Calculated properties

At the phonons alone in r2SCAN, at 300 K level, Zr4C3N (R-3m, #166) shows an electronic mean free path ℓ at T = 300 K calculated with r²SCAN of 16.3 nm. According to phonons alone in r2SCAN, at 300 K, HfIrCu (Pnma, #62) has an electronic mean free path ℓ at T = 300 K calculated with r²SCAN of 4.8 nm. At the phonons alone in r2SCAN, at 300 K level, Ba2Pt (R-3m) shows an electronic mean free path ℓ at T = 300 K calculated with r²SCAN of 18.3 nm. According to phonons alone in r2SCAN, at 300 K, Tm3Ru (Pnma, #62) has an electronic mean free path ℓ at T = 300 K calculated with r²SCAN of 3.6 nm. At the phonons alone in r2SCAN, at 300 K level, KNb6Se8 (P-6, #174) shows an electronic mean free path ℓ at T = 300 K calculated with r²SCAN of 2.3 nm. According to phonons alone in r2SCAN, at 300 K, Pd2AgAl (P4/mmm) has an electronic mean free path ℓ at T = 300 K calculated with r²SCAN of 25.5 nm. At the phonons alone in r2SCAN, at 300 K level, Zr2TaC2 (C2/m, #12) shows an electronic mean free path ℓ at T = 300 K calculated with r²SCAN of 12.0 nm. At the phonons alone in r2SCAN, at 300 K level, Nd5Sb3 (P6_3/mcm, #193) shows an electronic mean free path ℓ at T = 300 K calculated with r²SCAN of 3.5 nm. According to phonons alone in r2SCAN, at 300 K, Th4SiAs3 (P2/c) has an electronic mean free path ℓ at T = 300 K calculated with r²SCAN of 8.4 nm. At the phonons alone in r2SCAN, at 300 K level, Pt3Si (Pnma) shows an electronic mean free path ℓ at T = 300 K calculated with r²SCAN of 8.6 nm. According to phonons alone in r2SCAN, at 300 K, tetragonal WB has an electronic mean free path ℓ at T = 300 K calculated with r²SCAN of 7.6 nm. According to phonons alone in r2SCAN, at 300 K, ThB6 (Pm-3m, #221) has an electronic mean free path ℓ at T = 300 K calculated with r²SCAN of 16.1 nm. At the phonons alone in r2SCAN, at 300 K level, Y2Ni5Cu5 (Pmmm) shows an electronic mean free path ℓ at T = 300 K calculated with r²SCAN of 9.1 nm. According to phonons alone in r2SCAN, at 300 K, Sm2NiAs2 (P6_3/mmc, #194) has an electronic mean free path ℓ at T = 300 K calculated with r²SCAN of 8.2 nm. According to phonons alone in r2SCAN, at 300 K, Cu3SiSe4 (I-42m, #121) has an electronic mean free path ℓ at T = 300 K calculated with r²SCAN of 5.8 nm. According to phonons alone in r2SCAN, at 300 K, MgTi4N5 (Immm, #71) has an electronic mean free path ℓ at T = 300 K calculated with r²SCAN of 3.8 nm.